Relaxed structures from a DFT study of the aqueous half-reaction [VOF(OH)(H2O)3] + e⁻ ⇌ [VF(OH)3(H2O)2]⁻

They can include metastable forms and fragments. Learned potentials proposed many of the starting structures.

A dissolved species (1 F, 5 H, 4 O and 1 V atoms, charge -1, triplet), relaxed in B3LYP-D4 in a continuum of water:
11
pbc="F F F"
V -0.199 -0.257 -0.041
F -1.247 -1.903 0.167
O -0.953 0.555 1.498
O 1.465 -1.156 0.075
O 0.984 1.587 -0.268
O -0.938 0.119 -1.745
H -1.581 -0.55 -2.028
H -1.609 -0.004 1.941
H 1.374 -2.114 0.194
H 0.763 2.273 0.383
H 1.94 1.449 -0.174

A dissolved species (1 F, 3 H, 3 O and 1 V atoms, charge -1, triplet), relaxed in B3LYP-D4 in a continuum of water:
8
pbc="F F F"
V 0.027 -0.238 0.284
F 0.423 -1.353 1.751
O -1.83 0.055 0.527
O 0.276 -1.069 -1.389
O 1.131 1.263 0.588
H -2.26 0.672 -0.085
H 1.172 -1.337 -1.645
H 1.06 2.006 -0.032

A dissolved species (1 F, 5 H, 4 O and 1 V atoms, charge -1, triplet), relaxed in B3LYP-D4 in a continuum of water:
11
pbc="F F F"
V -0.198 -0.438 0.07
F -1.31 -2.036 0.271
O -1.056 0.491 1.485
O 1.399 -1.402 0.409
O 1.026 1.381 -0.151
O -0.736 -0.137 -1.725
H -1.339 -0.82 -2.056
H -1.737 -0.04 1.926
H 2.202 -0.86 0.388
H 1.005 1.755 -1.047
H 0.744 2.105 0.432

A dissolved species (1 F, 5 H, 4 O and 1 V atoms, charge -1, triplet), relaxed in B3LYP-D4 in a continuum of water:
11
pbc="F F F"
V -0.358 -0.193 0.5
F -1.258 -0.828 2.114
O 0.659 -1.786 0.335
O 0.651 0.611 -1.292
O 0.406 1.322 1.358
O -1.99 -0.023 -0.454
H 1.285 -1.802 -0.405
H 0.174 1.374 2.298
H 1.513 1.014 -1.101
H -1.904 0.338 -1.35
H 0.822 -0.028 -2.003

A dissolved species (1 F, 3 H, 3 O and 1 V atoms, charge -1, triplet), relaxed in B3LYP-D4 in a continuum of water:
8
pbc="F F F"
V -0.202 0.061 0.34
F -1.161 0.346 1.945
O -0.548 -1.767 0.011
O 1.559 0.493 0.867
O -1.04 1.285 -0.829
H -0.158 -2.152 -0.79
H 2.251 0.409 0.192
H -0.701 1.325 -1.737

A dissolved species with 12 outer waters (1 F, 29 H, 16 O and 1 V atoms, charge -1, triplet), relaxed in B3LYP-D4 in a continuum of water:
47
pbc="F F F"
V -1.427 -0.124 0.045
F -2.599 -1.761 -0.347
O -2.339 0.214 1.663
O 0.137 -1.209 0.08
O -0.279 1.6 0.472
O -1.946 0.687 -1.58
H -2.558 0.167 -2.133
H -3.046 -0.416 1.894
H -0.035 -2.165 -0.013
H -0.074 1.657 1.434
H 0.563 1.727 -0.042
O 1.973 -0.675 -1.876
H 1.263 -0.891 -1.218
H 2.78 -1.061 -1.471
O -0.464 1.412 3.214
H -1.24 0.934 2.828
H 0.106 0.701 3.586
O 1.936 1.911 -1.027
H 1.665 2.537 -1.744
H 2.006 1.01 -1.437
O 1.149 -0.697 4.109
H 1.828 -0.444 4.751
H 1.633 -0.806 3.251
O -3.799 -1.368 -2.696
H -3.4 -1.647 -1.84
H -3.352 -1.906 -3.366
O 3.112 1.807 1.42
H 4.077 1.871 1.364
H 2.789 1.97 0.502
O -1.634 3.201 -2.345
H -2.25 3.35 -3.078
H -1.772 2.244 -2.073
O 0.979 3.649 -2.904
H 0.007 3.489 -2.77
H 1.159 3.366 -3.813
O 2.308 -0.838 1.64
H 2.574 0.11 1.562
H 1.491 -0.937 1.076
O -1 -3.895 -0.268
H -0.843 -4.222 -1.167
H -1.699 -3.208 -0.366
O -4.355 -2.007 1.651
H -4.079 -2.745 2.215
H -3.746 -2.038 0.878
O 4.041 -1.792 -0.295
H 4.858 -1.272 -0.243
H 3.501 -1.493 0.478

A dissolved species with 12 outer waters (1 F, 29 H, 16 O and 1 V atoms, charge -1, triplet), relaxed in B3LYP-D4 in a continuum of water:
47
pbc="F F F"
V -0.377 -0.121 -0.182
F -1.427 -1.817 -0.496
O -1.302 0.241 1.404
O 1.239 -1.133 -0.074
O 0.702 1.72 0.085
O -1.025 0.606 -1.83
H -1.75 0.108 -2.244
H -2.054 -0.359 1.604
H 1.093 -2.094 -0.182
H 0.232 2.438 -0.404
H 1.658 1.772 -0.211
O 2.562 -1.013 2.244
H 2.945 -1.886 2.414
H 2.099 -1.082 1.36
O -3.401 -1.272 -2.096
H -3.569 -1.975 -2.741
H -2.669 -1.607 -1.515
O 3.861 1.428 2.114
H 3.076 1.95 2.4
H 3.538 0.5 2.188
O -5.234 -0.819 -0.11
H -4.65 -1.011 -0.885
H -5.964 -1.453 -0.181
O 1.029 0.873 -3.608
H 0.255 0.768 -2.993
H 0.766 0.417 -4.421
O 1.367 2.607 2.715
H 1.072 2.445 1.794
H 1.015 1.815 3.185
O -0.944 3.254 -1.504
H -0.495 3.674 -2.253
H -1.099 2.312 -1.784
O 2.972 -0.409 -2.051
H 2.371 -0.737 -1.334
H 2.348 0.004 -2.691
O 0.214 -3.873 -0.4
H 0.372 -4.201 -1.298
H -0.509 -3.206 -0.495
O 3.282 1.889 -0.563
H 3.621 1.679 0.34
H 3.35 1.056 -1.089
O 0.362 0.159 3.577
H 1.131 -0.343 3.231
H -0.274 0.172 2.815
O -3.578 -1.344 2.035
H -4.217 -1.161 1.303
H -3.992 -0.969 2.826

A dissolved species with 12 outer waters (1 F, 31 H, 17 O and 1 V atoms, charge -1, triplet), relaxed in B3LYP-D4 in a continuum of water:
50
pbc="F F F"
V 0.087 0.89 0.161
F 0.255 2.789 -0.339
O -1.791 0.797 -0.39
O -0.277 1.309 2.038
O -0.146 -1.16 0.774
O 0.757 0.256 -1.603
O 2.177 0.924 0.723
H -2.07 1.569 -0.918
H 0.185 2.096 2.358
H 0.451 -1.864 0.425
H -0.136 -1.25 1.752
H 1.584 0.673 -1.882
H 2.775 1.302 0.029
H 2.547 0.023 0.932
O 3.166 -1.535 1.273
H 2.806 -1.754 2.166
H 2.672 -2.123 0.664
O 3.739 1.958 -1.273
H 4.458 2.524 -0.955
H 3.1 2.57 -1.72
O -0.987 0.816 -3.604
H -0.309 0.673 -2.887
H -1.625 0.1 -3.428
O 2.034 -2.155 3.71
H 1.165 -1.679 3.702
H 2.506 -1.809 4.482
O -2.373 -1.22 -2.043
H -2.185 -0.497 -1.374
H -3.256 -1.554 -1.829
O 1.721 3.422 -2.377
H 1.113 3.227 -1.612
H 1.827 4.384 -2.383
O 1.458 -3.111 -0.33
H 1.2 -4.013 -0.089
H 1.015 -2.913 -1.202
O -0.311 -0.81 3.554
H -0.308 0.083 3.086
H -1.253 -1.1 3.575
O 0.255 -2.172 -2.516
H -0.715 -2.128 -2.391
H 0.532 -1.253 -2.222
O -3.626 0.262 1.422
H -4.416 0.018 0.918
H -2.923 0.465 0.728
O -2.979 -1.522 3.362
H -3.047 -2.414 2.99
H -3.229 -0.914 2.617
O -2.402 2.85 -2.41
H -3.312 2.804 -2.737
H -1.91 2.165 -2.93

A dissolved species with 12 outer waters (1 F, 31 H, 17 O and 1 V atoms, charge -1, triplet), relaxed in B3LYP-D4 in a continuum of water:
50
pbc="F F F"
V 0.493 1.059 -0.484
F 0.928 3.01 -0.737
O -1.382 1.401 -0.544
O 0.683 1.122 1.483
O 0.076 -1.038 -0.403
O 0.831 0.672 -2.398
O 2.677 0.764 -0.316
H -1.616 2.331 -0.702
H -0.175 1.092 1.948
H 0.644 -1.565 -1.007
H -0.069 -1.569 0.416
H 1.368 1.357 -2.833
H 3.095 0.805 -1.19
H 2.973 -0.101 0.079
O 2.375 3.199 -2.944
H 1.893 3.212 -2.081
H 3.306 3.076 -2.706
O 0.284 -0.028 5.041
H 0.831 -0.418 4.314
H 0.014 -0.782 5.585
O 3.434 -1.527 0.886
H 3.098 -2.29 0.391
H 2.802 -1.415 1.645
O -1.66 0.933 3.234
H -1.06 0.581 3.927
H -2.131 0.147 2.881
O -2.466 -2.103 -2.385
H -1.992 -1.418 -2.924
H -1.758 -2.605 -1.953
O -3.353 -0.357 -0.377
H -3.107 -1.02 -1.063
H -2.632 0.338 -0.445
O 1.585 -0.952 2.789
H 0.899 -1.614 2.555
H 1.29 -0.131 2.266
O -0.501 -2.511 1.831
H -0.574 -3.466 1.687
H -1.425 -2.177 1.976
O 1.686 -1.836 -2.498
H 1.479 -0.859 -2.575
H 2.618 -1.878 -2.239
O -1.253 -0.124 -3.814
H -0.452 0.201 -3.3
H -0.9 -0.442 -4.658
O -2.89 -1.292 2.064
H -3.123 -0.983 1.138
H -3.694 -1.688 2.432
O -1.301 4.393 -1.038
H -1.429 4.534 -1.987
H -0.415 3.96 -0.964
